When Ba2FeRhO6 [Fm-3m] is calculated with r2SCAN+U, the shear modulus is 88.8 GPa, the Young's modulus is 225 GPa, the Poisson ratio is 0.27, the density is 6.82 g/cm³, the hydrostatic bulk modulus is 162 GPa and the universal anisotropy index is 0.09. We ran r2SCAN on DyRhIn [P-62m] and found that its shear modulus is 32.0 GPa, its Young's modulus is 87.4 GPa, its Poisson ratio is 0.37, its density is 10.1 g/cm³, its hydrostatic bulk modulus is 108 GPa and its universal anisotropy index is 0.46. When cubic NiAgTe [F-43m] is calculated with r2SCAN, the shear modulus is 19.7 GPa, the Young's modulus is 55.4 GPa, the Poisson ratio is 0.40, the density is 8.60 g/cm³, the hydrostatic bulk modulus is 95.2 GPa and the universal anisotropy index is 0.17. We ran r2SCAN on Hf2Zr6Co3Au [C222] and found that its shear modulus is 24.1 GPa, its Young's modulus is 67.5 GPa, its Poisson ratio is 0.40, its density is 9.27 g/cm³, its hydrostatic bulk modulus is 106 GPa and its universal anisotropy index is 1.8. When HfPd5Cu2 [I4/mmm] is calculated with r2SCAN, the shear modulus is 68.4 GPa, the Young's modulus is 182 GPa, the Poisson ratio is 0.33, the density is 12 g/cm³, the hydrostatic bulk modulus is 183 GPa and the universal anisotropy index is 1.4. When cubic InCuPtZr [F-43m] is calculated with r2SCAN, the shear modulus is 40.4 GPa, the Young's modulus is 112 GPa, the Poisson ratio is 0.38, the density is 11.2 g/cm³, the hydrostatic bulk modulus is 156 GPa and the universal anisotropy index is 3.5. We ran r2SCAN on triclinic Ir2Ba2As2N [P-1] and found that its shear modulus is 30.8 GPa, its Young's modulus is 81.1 GPa, its Poisson ratio is 0.32, its density is 8.66 g/cm³, its hydrostatic bulk modulus is 72.6 GPa and its universal anisotropy index is 1.6. When rock-salt YbS [Fm-3m] is calculated with r2SCAN, the shear modulus is 55.5 GPa, the Young's modulus is 131 GPa, the Poisson ratio is 0.18, the density is 7.94 g/cm³, the hydrostatic bulk modulus is 67.7 GPa and the universal anisotropy index is 0.59. Experiment gives it a density of 7.38 g/cm³ and a bulk modulus of 74 GPa.